BeHg3S4 (space group P-43m), at 0.5 GPa by rMGGAC => strong-absorption edge at α = 10 × 10⁴ cm⁻¹ 2.917 eV, reflectivity at 589 nm 21.75 %, index of refraction at 589 nm 2.724, k at 589 nm 0.237, index of refraction at 193 nm 2.220, k at 193 nm 1.388
PdGeS (space group Pca2₁, no. 29), biaxial ε∥ = +1.5%, (010) plane by r²SCAN => strong-absorption edge at α = 10 × 10⁴ cm⁻¹ 0.967 eV, reflectivity at 589 nm 54.59 %, index of refraction at 589 nm 4.837, k at 589 nm 2.922, index of refraction at 193 nm 1.409, k at 193 nm 1.722
osmium oxide (OsO₄) (space group C2/c, no. 15), pressurized to 1.5 GPa by rev-vdW-DF2 => strong-absorption edge at α = 10 × 10⁴ cm⁻¹ 3.179 eV, reflectivity at 589 nm 20.72 %, index of refraction at 589 nm 2.671, k at 589 nm 0.000, index of refraction at 193 nm 1.726, k at 193 nm 1.374
Ruddlesden-Popper Ba₂ZrO₄ by LAK => strong-absorption edge at α = 10 × 10⁴ cm⁻¹ 4.689 eV, reflectivity at 589 nm 12.34 %, index of refraction at 589 nm 2.083, k at 589 nm 0.000, index of refraction at 193 nm 2.192, k at 193 nm 1.008
LiBSe₂ (space group I4̄2d, no. 122), -0.5% [001] uniaxial strain by MS0 => strong-absorption edge at α = 10 × 10⁴ cm⁻¹ 4.466 eV, reflectivity at 589 nm 18.35 %, index of refraction at 589 nm 2.499, k at 589 nm 0.000, index of refraction at 193 nm 3.010, k at 193 nm 2.116
sodium gallium telluride (NaGaTe₂) (space group P4̄m2, no. 115) by r²SCAN => strong-absorption edge at α = 10 × 10⁴ cm⁻¹ 2.625 eV, reflectivity at 589 nm 22.59 %, index of refraction at 589 nm 2.805, k at 589 nm 0.119, index of refraction at 193 nm 1.752, k at 193 nm 2.139
K3Cd2F7 (space group I4/mmm), on the lattice of K3Zn2F7 by DD-RSH-CAM => strong-absorption edge at α = 10 × 10⁴ cm⁻¹ 11.70 eV, reflectivity at 589 nm 2.505 %, index of refraction at 589 nm 1.376, k at 589 nm 0.000, index of refraction at 193 nm 1.412, k at 193 nm 0.000
ordered Mg₀.₅Cd₀.₅Te (space group Amm2, no. 38), +2% [010] uniaxial strain by SOGGA => strong-absorption edge at α = 10 × 10⁴ cm⁻¹ 2.480 eV, reflectivity at 589 nm 27.49 %, index of refraction at 589 nm 3.192, k at 589 nm 0.190, index of refraction at 193 nm 1.131, k at 193 nm 2.441
chalcopyrite MgSiAs₂ (space group I4̄2d, no. 122), biaxial ε∥ = -3%, (100) plane by PBEsol => strong-absorption edge at α = 10 × 10⁴ cm⁻¹ 2.145 eV, reflectivity at 589 nm 39.65 %, index of refraction at 589 nm 4.367, k at 589 nm 0.373, index of refraction at 193 nm 1.330, k at 193 nm 2.519
copper aluminum indium selenide (CuAl₃In₂Se₈) (space group P4̄, no. 81) by HSE06 => strong-absorption edge at α = 10 × 10⁴ cm⁻¹ 3.281 eV, reflectivity at 589 nm 21.12 %, index of refraction at 589 nm 2.696, k at 589 nm 0.112, index of refraction at 193 nm 2.549, k at 193 nm 1.635
CsMg3ZnPAs2 (space group Pmm2), -1.5% biaxial strain in the (010) plane by GAM => strong-absorption edge at α = 10 × 10⁴ cm⁻¹ 2.296 eV, reflectivity at 589 nm 32.02 %, index of refraction at 589 nm 3.578, k at 589 nm 0.309, index of refraction at 193 nm 1.042, k at 193 nm 1.913
lanthanum fluoride (LaF₃) (space group P6₃/mmc, no. 194), +2% [0001] uniaxial strain by QSGW => strong-absorption edge at α = 10 × 10⁴ cm⁻¹ 13.02 eV, reflectivity at 589 nm 4.342 %, index of refraction at 589 nm 1.526, k at 589 nm 0.000, index of refraction at 193 nm 1.577, k at 193 nm 0.000 [experiment: unstrained LaF3 (P-3c1): refractive index 1.615 (single crystal, at 442 nm, 300 K)]